Simulation summary

With DFT (r2SCAN), we obtain for Sr2CN2BrI (Cm) a static εr of 7.2.
With DFT (PBEsol), we obtain for Ta3VCr8 (P-4m2) (remark: without LO-TO splitting) a top zone-centre optical mode of 433 cm⁻¹.